Crystal	Symmetry	Functional	Remark	Result
La₄Ti₂MgZnN₂	I4/mmm	MACE-MPA-0 (machine-learned potential)	without LO-TO splitting	top zone-centre optical mode 632 cm-1
Na₂ZnO₂	I4/mmm	r2SCAN	-	volume 14.1 Å3/atom